First-principles data

Task: estimate the HSE06 result for AuV4C2S(11-20) [P-6m2] (slab thickness = 4.5 Å) (remark: doubtful: it includes the strain energy of another functional's geometry).
Answer: surface formation energy 2.12 J/m²

Task: estimate the HISS result for YNaSSe(11-20) [R3m] (slab thickness = 4.0 Å) (remark: doubtful: it includes the strain energy of another functional's geometry).
Answer: surface formation energy 0.67 J/m²

Task: estimate the HSE06 result for the (100) surface of LaPdGe2Si [I4mm] (11.1 Å film) (remark: doubtful: it includes the strain energy of another functional's geometry).
Answer: surface formation energy 0.95 J/m²

Q: What does PET-MAD-S 1.6 (machine-learned potential) give for AlTi(001) [I4_1/amd] (slab thickness = 6.6 Å)?
A: The surface formation energy is 1.71 J/m².

In experiments on CdO (Fm-3m), the mean surface energy is 0.5 J/m² (rough surface enthalpy from heat of dissolution of powder, heat of solution calorimetry).
Task: estimate the LDA result for CdO(10-10) [P6_3/mmc] (slab thickness = 10.0 Å) (remark: doubtful: it includes the strain energy of another functional's geometry).
Answer: surface formation energy 1.10 J/m²

Task: estimate the HISS result for the (010) surface of Hf2RuSi2 [C2/m] (4.0 Å film) (remark: doubtful: it includes the strain energy of another functional's geometry).
Answer: surface formation energy 2.66 J/m²

Q: What does r2SCAN give for La2O(110) [P4/mmm] (slab thickness = 5.1 Å)?
A: The surface formation energy is 0.69 J/m².

Q: What does PBEsol give for Sn2Ag2La(100) [I4/mmm] (slab thickness = 4.5 Å)?
A: The surface formation energy is 1.00 J/m².